ZrW2O8, As substituting for O (1-fold site) in a sheet, 1 in 24 / optPBE-vdW (remark: doubtful) / ionisation energy: 6.75 eV
Y4ScS4 in I4/m, In substituting for Sc, 1 in 4 / BEEF-vdW / electronic density of states near the Fermi level (within about 0.4 eV): 0.544 states/eV per atom
MgHgS2 in I-42d, neutral V_Hg, 40-atom host supercell, chemical potentials taken from the elemental phases / PBEsol+D3(BJ) (remark: doubtful: it includes the strain energy of another functional's geometry) / E_f: 3.69 eV
Tl6SI4 in P4/mnc, neutral V_Tl (site 1 of 2), 44-atom supercell / BEEF-vdW (remark: doubtful: the moment doesn't fit the electron count, so bands are partly filled on this k-mesh) / total spin magnetic moment of the cell: 0.749 μB / largest local magnetic moment (spin contribution): 0.152 μB
Ti2Ni in Fd-3m / LDA / electronic density of states near the Fermi level (within about 0.4 eV): 1.486 states/eV per atom
Co2S25 in P1, intermediate defect pair / HSE06 (remark: doubtful: it includes the strain energy of another functional's geometry) / defect pairing energy (negative when pairing is favourable): -0.670 eV
Nb3Pd2(101) surface in I4/mmm, 8.3 Å slab / r2SCAN / surface energy per unit area: 2.39 J/m²
ilmenite-type CuVO3 in R-3, Fe_V, 1 out of 8 / PBEsol / energy of substitution: 3.91 eV